DFT results

| crystal | symmetry | theory | remark | result | expt. |
|---|---|---|---|---|---|
| cubic CoO | Fm-3m | PBEsol+U, on the crystal relaxed again in that, with a U of 3.32 eV on Co | - | highest zone-center phonon frequency with LO-TO splitting 530 cm^-1; ω_LO(q → 0) 530 cm^-1 | zone-centre LO phonon = 552 cm⁻¹ (rock-salt, 298 K, IR reflectance) |
| GaAs | - | r2SCAN+D4 | - | highest zone-center phonon frequency with LO-TO splitting 291 cm^-1; ω_LO(q → 0) 291 cm^-1 | zone-centre LO phonon = 36 meV, or 290 cm⁻¹ (listed as maximum phonon energy) |
| CaO | - | r2SCAN+rVV10 | - | highest zone-center phonon frequency with LO-TO splitting 573 cm^-1; ω_LO(q → 0) 573 cm^-1 | zone-centre LO phonon = 585 cm⁻¹ |
| anatase (TiO2) | - | PBE | - | highest zone-center phonon frequency with LO-TO splitting 815 cm^-1 | - |
| perovskite KCoF3 | - | r²SCAN | with PBEsol+U's ε∞ | highest zone-center phonon frequency with LO-TO splitting 518 cm^-1 | - |
| ZnO | - | r2SCAN+rVV10 | - | highest zone-center phonon frequency with LO-TO splitting 573 cm^-1 | zone-centre LO phonon = 583 cm⁻¹ (wurtzite, E1, bulk sample, Raman spectroscopy) |
| AgAuTe4 | P2/c | r2SCAN+rVV10 | the same as without the splitting, since it is a metal in r²SCAN+rVV10 | highest zone-center phonon frequency with LO-TO splitting 172 cm^-1 | - |
| orthorhombic YFeO3 | Pnma | HSE06 | - | highest zone-center phonon frequency with LO-TO splitting 668 cm^-1 | - |
| delafossite CuFeO2 | R-3m | PBEsol | the same as without the splitting, since it is a metal in PBEsol | highest zone-center phonon frequency with LO-TO splitting 679 cm^-1 | - |
| tausonite (SrTiO3) | - | B3LYP | - | highest zone-center phonon frequency with LO-TO splitting 759 cm^-1 | - |
| rock-salt LaS | Fm-3m | LDA | the same as without the splitting, since it is a metal in LDA | highest zone-center phonon frequency with LO-TO splitting 275 cm^-1 | - |
| stannite-type Cu2CoSnS4 | - | r²SCAN | with PBEsol+U's ε∞ | highest zone-center phonon frequency with LO-TO splitting 345 cm^-1 | - |
| cubic Cs2NaFeCl6 | - | HSEsol | - | highest zone-center phonon frequency with LO-TO splitting 307 cm^-1 | - |
| ZnSe | - | r²SCAN | - | highest zone-center phonon frequency with LO-TO splitting 248 cm^-1; ω_LO(q → 0) 248 cm^-1 | zone-centre LO phonon = 250 cm⁻¹ (300 K, Raman) |
| MgAl2O4 spinel | Fd-3m | HSE06 | - | highest zone-center phonon frequency with LO-TO splitting 859 cm^-1 | - |
| zircon LuVO4 | - | B3LYP | - | highest zone-center phonon frequency with LO-TO splitting 970 cm^-1 | - |
| delafossite CuInO2 | - | PBE+D3 | - | highest zone-center phonon frequency with LO-TO splitting 686 cm^-1 | - |
| TmPO4 | I41/amd | r2SCAN+rVV10 | - | highest zone-center phonon frequency with LO-TO splitting 1200 cm^-1 | - |
| orthorhombic Sb2Se3 | - | PBEsol, harmonic, on the crystal relaxed again in that | - | highest zone-center phonon frequency with LO-TO splitting 215 cm^-1 | - |
| t-Na3SbS4 | - | r2SCAN+D3 | - | highest zone-center phonon frequency with LO-TO splitting 406 cm^-1 | - |
| Na2Ti3O7 | P21/m | r²SCAN | - | highest zone-center phonon frequency with LO-TO splitting 955 cm^-1 | - |
| fluorite-type SrF2 | - | HSE06+D3 | - | highest zone-center phonon frequency with LO-TO splitting 394 cm^-1; ω_LO(q → 0) 394 cm^-1 | zone-centre LO phonon = 381 cm⁻¹ (fluorite, 298 K) |
| vacancy-ordered double perovskite Cs2SnI6 | - | B3LYP | - | highest zone-center phonon frequency with LO-TO splitting 162 cm^-1 | - |
| Be | P63/mmc | r2SCAN+D3 | the same as without the splitting, since it has no polar mode | highest zone-center phonon frequency with LO-TO splitting 736 cm^-1 | - |